Computed values

According to GGA-PBEsol, Mo3Nb2Hf [Cmmm] (at the lattice parameters of TiNb2Mo3) has a lowest zone-center optical phonon frequency (negative if imaginary) of 121.1 cm⁻¹.
At the GGA-PBEsol level, Ca2Cu3Sb [R-3m] shows an average DOS within approximately ±0.2 eV of the Fermi level of 0.475 states/eV per atom, a Hill-averaged shear modulus G_H of 32.65 GPa, a Young's modulus E in the Hill approximation of 84.73 GPa, a c11 of 123.5 GPa, a c12 of 46.47 GPa and a c13 of 50.14 GPa.
According to r²SCAN, LiNbO3-type TiMgO3 (remark: doubtful) has an electron band mass of 1.92 mₑ.
According to r²SCAN, Ru3V [Pmm2] has a calculated VBM–CBM gap of 0.0 eV.
According to r²SCAN, chalcopyrite InAuS2 (remark: without LO-TO splitting) has a maximum zone-center phonon frequency (no LO-TO splitting) of 312 cm⁻¹.
At the r²SCAN level, BeK2Rb2AsP [R3m] (-3% [11-20] uniaxial strain) (remark: without LO-TO splitting) shows a maximum zone-center phonon frequency (no LO-TO splitting) of 839 cm⁻¹.
According to r²SCAN, AuPtIrHf [Pmmm] has an average volume per atom of 16 Å³/atom.
At the HISS+SOC level, SnThTl2S4 [P2/m] shows a calculated VBM–CBM gap of 1.3 eV.
According to r2SCAN+D3(BJ)-ATM, MgSr5O6 [C2/m] has a lowest zone-center optical phonon frequency (negative if imaginary) of -74.41 cm⁻¹, an orientationally averaged electronic relative permittivity ε_r,∞ of 3.534 and a n_∞ (orientational average) of 1.880.
At the mBEEF level, Cu3Ir [P-6m2] shows an average DOS within approximately ±0.2 eV of the Fermi level of 0.607 states/eV per atom.
At the r²SCAN level, ScZr3Y4P4 [C2/m] shows a ρ_calc of 5.298 g/cm³, a mean distance to the closest neighbouring atom of 2.870 angstrom, a unit-cell parameter a of 5.683 angstrom, a lattice parameter b of 15.51 angstrom, a unit-cell edge length c of 5.678 angstrom and a conventional unit cell angle β of 90.31 °.
At the r²SCAN level, ordered Cs0.5Na0.5MgAs0.75P0.25 [I4mm] (pressurized to 4 GPa) (remark: without LO-TO splitting) shows a maximum zone-center phonon frequency (no LO-TO splitting) of 383 cm⁻¹.
At the r²SCAN level, MgCa3Se4 [Pm-3m] shows an average volume per atom of 25 Å³/atom.
According to BEEF-vdW, GaAu2Sc [Fm-3m] has a lowest zone-center optical phonon frequency (negative if imaginary) of 73.29 cm⁻¹.
According to GGA-PBEsol, AlCd2NaS4 [I-42m] has an average volume per atom of 24 Å³/atom.
At the PET-OMAD-S+D3(BJ) (machine-learned potential) level, B4 ZnO (-1% [1-100] uniaxial strain) shows an E(ε) − E(0) of 0.388 meV atom⁻¹ and a uniaxial stress σ (positive in tension) of -1.037 GPa.